DD-RSH-CAM gives potassium in an interstitial position in Bi₃SbTe₆ (R3̄m) (an ordered alloy) (remark: a lower state may be missing; this method missed its lab check) a most positive stable charge state of 1 e and a lowest stable charge state of 0.00 e.
r2SCAN with HSE06 band edges predicts that Re on Al's site in YAG (Y3Al5O12) (Ia-3d) (on the 16a site with 6 O neighbours at a mean 1.92 Å) (remark: the carriers may be the host's own; a charge may not be stable) has a most positive stable charge state of 4 e.
HSE06 predicts that Ni on Zn's site in MgZnSe2 (P-4m2) (an ordered alloy) (remark: this method missed its lab check) has a most positive stable charge state of 0.00 e and a lowest stable charge state of -1 e.
HSE06 gives a substitutional potassium impurity at the aluminum site in ordered Ga₀.₅Al₀.₅Sb (P4̄m2) (an ordered alloy) (remark: a further charge may be stable) a most positive stable charge state of 0.00 e and a lowest stable charge state of -2 e.
DD-RSH-CAM gives Zr on Hf's site in HfO2 (Pca21) (remark: a further charge may be stable) a most positive stable charge state of 0.00 e.
r2SCAN with HSE06 band edges gives Ni on Ga's site in luzonite Ga3AlAs4 (P-43m) (an ordered alloy) (remark: this method missed its lab check) a most positive stable charge state of 0.00 e.
r2SCAN with HSE06 band edges predicts that platinum in an interstitial position in C-type lanthanum oxide (remark: a lower state may be missing; a further charge may be stable) has a most positive stable charge state of 4 e.
r2SCAN with HSE06 band edges gives manganese in an interstitial position in zircon-type ZrSiO₄ (remark: a lower state may be missing; a further charge may be stable) a most positive stable charge state of 4 e.
r2SCAN+rVV10 with HSE06 band edges gives a substitutional hafnium impurity at the antimony site in antimonselite (antimony selenide) (on the 4c site with 5 Se neighbours at a mean 2.84 Å) (remark: this method missed its lab check) a most positive stable charge state of 1 e and a lowest stable charge state of -1 e.
DD-RSH-CAM gives a substitutional tin impurity at the aluminum site in ordered In₀.₅Al₀.₅P (P4̄m2) (remark: a lower state may be missing; a further charge may be stable; this method missed its lab check) a most positive stable charge state of 1 e.
DD-RSH-CAM gives silver in an interstitial position in galena (lead sulfide) (remark: a lower state may be missing; this method missed its lab check) a most positive stable charge state of 1 e and a lowest stable charge state of 0.00 e.
DD-RSH-CAM predicts that Sc on Ti's site in rhombohedral BaTiO3 (R3m) (remark: this method missed its lab check) has a most positive stable charge state of 1 e and a lowest stable charge state of -1 e.
HSE06 predicts that a substitutional carbon impurity at the aluminum site in ordered Ga₀.₇₅Al₀.₂₅P (P4̄3m) (an ordered alloy) (remark: a further charge may be stable; this method missed its lab check) has a most positive stable charge state of 1 e and a lowest stable charge state of -1 e.
HSE06 predicts that Au on Sc's site in cubic Sc2O3 (Ia-3) (on the 24d site with 6 O neighbours at a mean 2.12 Å) (remark: the carriers may be the host's own; a charge may not be stable) has a most positive stable charge state of 2 e.
HSE06 predicts that a substitutional antimony impurity at the phosphorus site in ordered In₀.₂₅Al₀.₇₅P (P4̄3m) (an ordered alloy) (remark: a charge may not be stable) has a most positive stable charge state of 1 e and a lowest stable charge state of 0.00 e.
HSE06 gives Br on Se's site in MgZn3Se4 (P-43m) (an ordered alloy) (remark: this method missed its lab check) a most positive stable charge state of 1 e and a lowest stable charge state of 0.00 e.
r2SCAN with HSE06 band edges predicts that a substitutional cobalt impurity at the zinc site in ordered Mg₀.₅Zn₀.₅O (Pmc2₁) (an ordered alloy) (remark: a further charge may be stable; this method missed its lab check) has a most positive stable charge state of 2 e and a lowest stable charge state of 0.00 e.
HSE06 predicts that a substitutional gadolinium impurity at the aluminum site in ordered Ga₀.₁₂₅Al₀.₈₇₅N (Cm) (an ordered alloy, on the 2a site with 4 N neighbours at a mean 1.90 Å) has a most positive stable charge state of 1 e and a lowest stable charge state of 0.00 e.
HSE06 gives molybdenum in an interstitial position in ordered In₀.₂₅Al₀.₇₅As (P4̄3m) (an ordered alloy) (remark: a lower state may be missing; a further charge may be stable; this method missed its lab check) a most positive stable charge state of 2 e and a lowest stable charge state of 0.00 e.
HSE06 gives a substitutional ruthenium impurity at the aluminum site in ordered AlSb₀.₁₂₅As₀.₈₇₅ (F4̄3m) (an ordered alloy, on the 16e site with 3 As + 1 Sb neighbours at a mean 2.49 Å) a most positive stable charge state of 1 e and a lowest stable charge state of -1 e.
HSE06 gives Li on Ge's site in alpha-quartz GeO2 (P3121) a most positive stable charge state of 3 e and a lowest stable charge state of -3 e.
r2SCAN with HSE06 band edges predicts that Ir on Zn's site in Zn2SnO4 (P4122) (on the 4a site with 6 O neighbours at a mean 2.13 Å) (remark: a further charge may be stable) has a most positive stable charge state of 3 e and a lowest stable charge state of 0.00 e.
DD-RSH-CAM predicts that a substitutional calcium impurity at the boron site in zinc blende boron phosphide (F4̄3m) (remark: this method missed its lab check) has a most positive stable charge state of 1 e and a lowest stable charge state of -1 e.
HSE06 predicts that a substitutional cobalt impurity at the antimony site in BiSbTe₃ (P2/m) (an ordered alloy) (remark: a further charge may be stable; this method missed its lab check) has a most positive stable charge state of 0.00 e and a lowest stable charge state of -1 e.
r2SCAN with HSE06 band edges gives boron in an interstitial position in ordered Mg₀.₁₂₅Zn₀.₈₇₅Se (F4̄3m) (an ordered alloy) (remark: a lower state may be missing; the guest may have taken a host atom's site) a most positive stable charge state of 3 e.
HSE06 predicts that a substitutional selenium impurity at the oxygen site in normal spinel magnesium aluminate (remark: a further charge may be stable) has a most positive stable charge state of 4 e and a lowest stable charge state of 0.00 e.
HSE06 predicts that a substitutional carbon impurity at the gallium site in ordered Ga₀.₂₅Al₀.₇₅P (P4̄3m) (an ordered alloy) (remark: a further charge may be stable; this method missed its lab check) has a most positive stable charge state of 1 e and a lowest stable charge state of -1 e.
HSE06 gives a substitutional phosphorus impurity at the selenium site in ordered GeSe₀.₇₅S₀.₂₅ (P1̄) (an ordered alloy, on the 2i site with 3 Ge neighbours at a mean 2.56 Å) (remark: a charge may not be stable; a further charge may be stable; not checked against measurements) a most positive stable charge state of 1 e and a lowest stable charge state of -1 e.
HSE06 gives Cd on Hf's site in HfZrO4 (Cmmm) a most positive stable charge state of 2 e and a lowest stable charge state of -2 e.
r2SCAN+rVV10 with HSE06 band edges gives interstitial Mo in zinc-blende CdTe (F-43m) (remark: a lower state may be missing; a charge may not be stable; a further charge may be stable) a most positive stable charge state of 3 e.
DD-RSH-CAM predicts that a substitutional palladium impurity at the silicon site in zinc blende Ge₀.₅Si₀.₅ (F4̄3m) has a most positive stable charge state of 1 e.
DD-RSH-CAM predicts that palladium in an interstitial position in cubic ceria (remark: a lower state may be missing; a further charge may be stable; this method missed its lab check) has a most positive stable charge state of 4 e and a lowest stable charge state of -1 e.